Computed values

PBE0-D3(BJ)/SMD//B3LYP-D4 with 12 explicit outer waters gives the binding of I⁻ to [CuI(H₂O)₃] in water to give [CuI₂(H₂O)₂]⁻ and H₂O (remark: the same calculation in ωB97M-V/SMD missed its lab check; the method's mean absolute error on like measurements is 3.3 log units) a log₁₀ K_bind (25 °C) of 2.3.